Calculated properties

[rev-vdW-DF2] α-cristobalite SiO2(101) with 4.9 single silanols per nm², band of the Si-O stretch of O bonded to B and Si (mixed with the B-Cl stretch of Cl bonded to B; one mode per cell) at the reacting site after the step O-SiMe3* + BCl3 → O-BCl2* + SiMe3Cl (earlier: SiMe3(NMe2) binds at O-H and loses NMe2 as HNMe2), 1.6 nm² cell (remark: not checked against measurements; the product may have lower forms): per-cell infrared absorption intensity for light polarized normal to the surface = 0.1 km/mol
[r2SCAN+rVV10] hydroxylated α-Al2O3(0001) slab bearing 15.3 bridging OH per square nanometer of surface, band of the O-H stretch of hydrogen-bonded OH bonded to Hf (one mode per cell) at the reacting site after the step O-H* + O-Hf(OH)3* → (O)2Hf(OH)2* + H2O (earlier: HfCl4 binds at O-H and loses Cl as HCl, then H2O replaces the grafted group's Cl with OH, releasing HCl (three times)), in-plane cell area of 1.4 nm² (remark: not checked against measurements; the product may have lower forms): per-cell infrared absorption intensity for light polarized normal to the surface = 17 km/mol
[r2SCAN+rVV10] Cu(110) (clean), band of the antisymmetric deformation of CH3 bonded to Si (mixed with the umbrella of CH3 bonded to N; 6 modes per cell) at the reacting site after the step SiMe3(NMe2) → SiMe3* + NMe2*, in-plane cell area of 1.1 nm² (remark: not checked against measurements; the product may have lower forms): per-cell infrared absorption intensity for light polarized normal to the surface = 1.6 km/mol
[rev-vdW-DF2] β-phase Si3N4 (0001) surface with areal densities of 6.0 NH2/nm² and 6.0 NH/nm², band of the N-H stretch of weakly hydrogen-bonded NH bonded to two Si (the lower in wavenumber of 2 such; one mode per cell) at the reacting site before the step N-HfCl3* + NH3 → N-HfCl2(NH2)* + HCl (earlier: HfCl4 binds at N-H and loses Cl as HCl), in-plane cell area of 1.5 nm² (remark: not checked against measurements): per-cell infrared absorption intensity for light polarized normal to the surface = 11 km/mol
[PBEsol] dimerized Ge(100) slab (2×1 reconstruction, one terminal H per dimer atom), band of the bend of GeH bonded to three Ge (10 modes per cell) at the reacting site before the step Ge-H* + Hf(NEtMe)4 → Ge-Hf(NEtMe)3* + HNEtMe, in-plane cell area of 1.3 nm² (remark: not checked against measurements): per-cell infrared absorption intensity for light polarized normal to the surface = 1.1 km/mol
[PBEsol] Si(001)-(2×1) surface terminated with hydrogen except at the reaction site, band of the rock of SiH2 bonded to C and Ge (mixed with the rock of CH3 bonded to Si; one mode per cell) at the reacting site after the step SiH3CH3(g) → SiH2CH3* + H* (at the two atoms of one dimer (bare Ge and bare Ge)), in-plane cell area of 2.4 nm² (remark: not checked against measurements; the product may have lower forms): per-cell infrared absorption intensity for light polarized normal to the surface = 0.9 km/mol
[PBEsol] TiN(111) with 1 ML O in the next-layer N positions and H on one third of the O, band of the O-H stretch of OH bonded to three Ti (4 modes per cell), in-plane cell area of 0.9 nm² (remark: not checked against measurements; an idealized termination): per-cell infrared absorption intensity for light polarized normal to the surface = 170 km/mol
[PBEsol] clean monoclinic HfO2(-111) surface, band of the Hf-O stretch of O bonded to Hf and Mo (mixed with the Mo-O stretch of O bonded to three Hf and Mo; Hf-O stretch of O bonded to two Hf and Mo; one mode per cell) at the reacting site after the step MoO2Cl2 → MoO2Cl* + Cl*, in-plane cell area of 1.3 nm² (remark: not checked against measurements; the product may have lower forms; rough, from few k-points): absolute IR intensity A per cell (E ∥ surface, both directions summed) = 13 km/mol